{"compound": "Au₈Zn₂In", "space_group": "C2/m, no. 12", "method": "hybrid DFT (HSE06)", "atomic volume [Å^3/atom]": 17.3}